compound & symmetry & theory & remark & energy of mixing from Cu2HgSnTe4 and Ag2HgSnTe4 in the I-42m structure [meV/atom] \\
\hline
AgCu$_{3}$Hg$_{2}$Sn$_{2}$Te$_{8}$ & C2 & WC & doubtful: it includes the strain energy of another functional's geometry & 1.437 \\
AgCuHgSnTe$_{4}$ & C2 & PET-MAD-S 1.6 (machine-learned potential) & - & -2.578 \\